{"formula": "elementary step AlH(CH₃)* + * → AlH* + CH₃* on Al-terminated Ni₂Al₃(101̄1)", "xc": "harmonic transition-state theory on optB88-vdW//rev-vdW-DF2", "remark": "the same calculation in rev-vdW-DF2 missed its lab check on barriers", "log₁₀ of the forward rate constant kf (s⁻¹) at 200 °C": 6.3, "log₁₀ of the forward rate constant kf (s⁻¹) at 300 °C": 7.3, "log₁₀ of the forward rate constant kf (s⁻¹) at 400 °C": 8.0, "300 °C reverse rate constant per site at unit coverages, log10(k/s⁻¹)": 6.0}
{"formula": "amorphous-phase InGaZnO₄", "case": "O atom (bonded to 2 Ga and 1 Zn; 3.01 Å from the defect) at an O vacancy (charge +2; the missing O was bonded to 1 In, 1 Ga and 2 Zn; nearest metals Zn at 1.9 Å, Ga at 2.0 Å, Zn at 2.4 Å, In at 2.5 Å and Ga at 3.2 Å)", "xc": "HSE06 on r2SCAN geometries", "remark": "such values missed their lab check; a learned potential made the glass", "¹⁷O quadrupolar coupling constant C_Q [MHz]": 6.31}
{"formula": "Mn-decorated Σ9 [11̄0] (221) symmetrical tilt GB in CsCl-type RuAl (Mn on Al sites)", "case": "solute coverage 1.25 atoms/nm²", "xc": "PBEsol + Landauer transport", "remark": "the same calculation in r2SCAN missed its lab check on pure metals' clean boundaries; the solute hardly binds there; the solute's site lies off the boundary plane; what a magnetic solute adds depends strongly on the functional; may not be converged", "additional specific resistance due to the solute [fΩ m²]": 0.1, "specific resistance (resistance × area) [fΩ m²]": 0.919, "average probability of electron reflection [%]": 55.9, "areal Landauer conductance [×10¹⁵ S/m²]": 0.6078}
{"formula": "pristine Ir(111)", "case": "band of the antisymmetric C-H stretch of CH3 bonded to N (2 modes per cell) at the reacting site before the step SiMe3* → SiMe2* + Me* (earlier: SiMe3(NMe2) dissociates at its bond to NMe2), simulation cell of 1.0 nm²", "xc": "rev-vdW-DF2", "remark": "not checked against measurements", "infrared intensity I⊥ (per cell, field perpendicular to the surface plane) [km/mol]": 1.4}
{"formula": "rutile (TiO₂)", "case": "gallium atom occupying a titanium lattice site paired with a gallium atom occupying a titanium lattice site, charge -1, spin 1/2, about C2 symmetry, nucleus: O with 2 Ga at 2.04 Å and 1 Ti at 2.16 Å, with the most spin", "xc": "PBEsol on HSE06 geometries", "remark": "this charge is never the stable one", "Fermi contact hyperfine coupling a_iso of ¹⁷O [MHz]": -21.5, "anisotropic part b of the ¹⁷O hyperfine interaction (A∥ = a_iso + 2b) [MHz]": -77.8, "quadrupolar coupling constant χ of oxygen-17 [MHz]": -5.59, "Voronoi spin population of the atom [electrons]": 0.540}
{"formula": "SiH₂SiH* → SiH₂* + SiH* on Co/Si-terminated CoSi₂(110)", "xc": "harmonic transition-state theory on r2SCAN+rVV10//rev-vdW-DF2", "remark": "the same calculation in rev-vdW-DF2 missed its lab check on barriers; the barrier may be far too high, as the path may not begin at the reactant's lowest pose; no saddle, as the path falls straight to the products", "log₁₀ of the forward rate constant kf (s⁻¹) at 200 °C": 4.1, "log₁₀ of the forward rate constant kf (s⁻¹) at 300 °C": 5.7, "log₁₀ of the forward rate constant kf (s⁻¹) at 400 °C": 6.9, "300 °C reverse rate constant per site at unit coverages, log10(k/s⁻¹)": 4.8}
{"formula": "Si(100)-(2×1):H with H–Si–Si–H dimers", "case": "Mn atom (in C5H5Mn; bonded to 5 C, and to Si of the surface) of the adsorbed product of the step Si-H* + MnCp2 → Si-Mn(C5H5)* + CpH, surface coverage 0.85 nm⁻²", "xc": "HSE06 ΔSCF on r2SCAN+rVV10 geometries", "remark": "not checked against measurements; the product may have lower forms; less sure, as electrons probably drifted into a level that the hole pulls down; about the mean of a spin-split line; less sure for a transition metal in a compound", "core-level Mn 2p3/2 binding-energy shift (relative to Mn bonded to 8 C in gaseous Mn(MeCp)(CO)3) [eV]": -0.46}
{"formula": "halite-structure MgO with 2 Al at Mg sites plus 1 Mg vacancy, 16 formula units per cell", "case": "most favorable arrangement found, cell and ions relaxed, space group I4/mmm, referred to pseudo-cubic axes a ≤ b ≤ c", "xc": "PBEsol on r2SCAN+rVV10 geometries", "remark": "not checked against measurements", "mean Born effective charge Z*aa of Mg [e]": 1.94, "site-averaged b-axis Born effective charge of magnesium [e]": 1.97, "mean Z*cc(Mg) [e]": 1.97, "mean Born effective charge Z*aa of Al [e]": 3.09, "site-averaged b-axis Born effective charge of aluminum [e]": 2.72, "mean Z*cc(Al) [e]": 2.72}